First-principles data

a shorted capacitor of polar (Pca21) Hf0.5Zr0.5O2 (001) between N-ended TiN(111) electrodes, 8 cation planes thick, ordered alloy, rock-salt TiN strained to fit the film, abrupt single-domain model, polarization counted from cubic fluorite, with 1/2 H added for each outermost cation at its top interface, polarized toward the top interface, planes counted from the interface that the polarization points away from by r2SCAN+rVV10 (remark: not checked against measurements; an electrode reconstructed) → layer-resolved density of states at EF for cation layer 1 0.00032 per eV per cation, layer-resolved density of states at EF for cation layer 2 1.7e-05 per eV per cation, layer-resolved density of states at EF for cation layer 3 1.4e-06 per eV per cation, layer-resolved density of states at EF for cation layer 4 1.1e-06 per eV per cation, layer-resolved density of states at EF for cation layer 5 1.2e-05 per eV per cation, layer-resolved density of states at EF for cation layer 6 0.00013 per eV per cation
a shorted capacitor of polar (Pca21) Hf0.5Zr0.5O2 (001) on Ti-ended TiN(111) and under Al(111), 8 cation planes thick, ordered alloy, rock-salt TiN and fcc Al strained to fit the film, abrupt single-domain model, polarization counted from cubic fluorite, polarized away from the top interface, planes counted from the interface that the polarization points away from by r2SCAN+rVV10 (remark: not checked against measurements; the top electrode is strained by up to 6.9%; an electrode reconstructed; the film became distorted at an interface) → layer-resolved density of states at EF for cation layer 1 0.11 per eV per cation, layer-resolved density of states at EF for cation layer 2 0.0066 per eV per cation, layer-resolved density of states at EF for cation layer 3 0.00052 per eV per cation, layer-resolved density of states at EF for cation layer 4 0.00012 per eV per cation, layer-resolved density of states at EF for cation layer 5 0.00065 per eV per cation, layer-resolved density of states at EF for cation layer 6 0.0099 per eV per cation
(111)-oriented polar orthorhombic Hf₀.₅Zr₀.₅O₂ (space group Pca2_1) between short-circuited (0001)-oriented ruthenium electrodes, 6 cation planes thick, ordered alloy, hcp Ru strained to fit the film, abrupt single-domain model, polarization counted from cubic fluorite, with Sn in place of all the outermost cations at its top interface, polarized toward the top interface, planes counted from the interface that the polarization points away from by r2SCAN+rVV10 (remark: not checked against measurements) → layer-resolved density of states at EF for cation layer 1 0.083 per eV per cation, layer-resolved density of states at EF for cation layer 2 0.0048 per eV per cation, layer-resolved density of states at EF for cation layer 3 0.00023 per eV per cation, layer-resolved density of states at EF for cation layer 4 0.00036 per eV per cation, layer-resolved density of states at EF for cation layer 5 0.0069 per eV per cation, layer-resolved density of states at EF for cation layer 6 0.078 per eV per cation
short-circuited TiN(111)/Al₀.₆₇Sc₀.₃₃N(0001)/TiN(111) capacitor with a wurtzite film and Ti-terminated electrodes, 8 cation planes thick, ordered alloy with zigzag chains of the rarer cation, rock-salt TiN strained to fit the film, abrupt single-domain model, with Sc in place of all the outermost cations at its top interface, polarized toward the top interface, planes counted from the interface that the polarization points away from by r2SCAN+rVV10 (remark: not checked against measurements; the electrode is strained by up to 5.6%) → layer-resolved density of states at EF for cation layer 1 0.059 per eV per cation, layer-resolved density of states at EF for cation layer 2 0.0076 per eV per cation, layer-resolved density of states at EF for cation layer 3 0.00079 per eV per cation, layer-resolved density of states at EF for cation layer 4 0.00015 per eV per cation, layer-resolved density of states at EF for cation layer 5 0.00038 per eV per cation, layer-resolved density of states at EF for cation layer 6 0.0029 per eV per cation
Pt(111)/wz-Al₀.₆₇Sc₀.₃₃N(0001)/Pt(111) heterostructure under short-circuit conditions, 8 cation planes thick, ordered alloy with zigzag chains of the rarer cation, fcc Pt strained to fit the film, abrupt single-domain model, polarized from bottom to top, with one N vacancy in the layer of cation plane 5 from the bottom, one per 55 Å², neutral cell, planes counted from the interface that the polarization points away from by r2SCAN+rVV10 (remark: not checked against measurements) → layer-resolved density of states at EF for cation layer 1 0.020 per eV per cation, layer-resolved density of states at EF for cation layer 2 0.0033 per eV per cation, layer-resolved density of states at EF for cation layer 3 0.00038 per eV per cation, layer-resolved density of states at EF for cation layer 4 9.1e-05 per eV per cation, layer-resolved density of states at EF for cation layer 5 0.00022 per eV per cation, layer-resolved density of states at EF for cation layer 6 0.00052 per eV per cation
a shorted capacitor of polar (Pca21) Hf0.5Zr0.5O2 (001) between W(110) electrodes, 8 cation planes thick, ordered alloy, bcc W strained to fit the film, abrupt single-domain model, polarization counted from cubic fluorite, polarized from bottom to top, with one added H atom between cation planes 6 and 7 from the bottom, one per 79 Å², neutral cell, planes counted from the interface that the polarization points away from by r2SCAN+rVV10 (remark: not checked against measurements) → layer-resolved density of states at EF for cation layer 1 0.10 per eV per cation, layer-resolved density of states at EF for cation layer 2 0.0060 per eV per cation, layer-resolved density of states at EF for cation layer 3 0.00032 per eV per cation, layer-resolved density of states at EF for cation layer 4 2.7e-05 per eV per cation, layer-resolved density of states at EF for cation layer 5 5.5e-05 per eV per cation, layer-resolved density of states at EF for cation layer 6 0.00068 per eV per cation
(001)-oriented polar orthorhombic Hf₀.₅Zr₀.₅O₂ (space group Pca2_1) between short-circuited (111)-oriented copper electrodes, 8 cation planes thick, ordered alloy, fcc Cu strained to fit the film, abrupt single-domain model, polarization counted from cubic fluorite, polarized from bottom to top, with one O moved from the film's outermost layer into the electrode at the bottom interface, one per 79 Å², neutral cell, planes counted from the interface that the polarization points away from by r2SCAN+rVV10 (remark: not checked against measurements; the moved atom left the layer that it was put in) → layer-resolved density of states at EF for cation layer 1 0.037 per eV per cation, layer-resolved density of states at EF for cation layer 2 0.0021 per eV per cation, layer-resolved density of states at EF for cation layer 3 0.00013 per eV per cation, layer-resolved density of states at EF for cation layer 4 1.3e-05 per eV per cation, layer-resolved density of states at EF for cation layer 5 4.3e-05 per eV per cation, layer-resolved density of states at EF for cation layer 6 0.00051 per eV per cation
a shorted capacitor of polar (Pca21) Hf0.5Zr0.5O2 (001) between Mo(110) electrodes, 8 cation planes thick, ordered alloy, bcc Mo strained to fit the film, abrupt single-domain model, polarization counted from cubic fluorite, with Ru in place of the metal of the electrode's first plane at its top interface, polarized away from the top interface, planes counted from the interface that the polarization points away from by r2SCAN+rVV10 (remark: not checked against measurements) → layer-resolved density of states at EF for cation layer 1 0.068 per eV per cation, layer-resolved density of states at EF for cation layer 2 0.0044 per eV per cation, layer-resolved density of states at EF for cation layer 3 0.00032 per eV per cation, layer-resolved density of states at EF for cation layer 4 2.2e-05 per eV per cation, layer-resolved density of states at EF for cation layer 5 4.4e-05 per eV per cation, layer-resolved density of states at EF for cation layer 6 0.00060 per eV per cation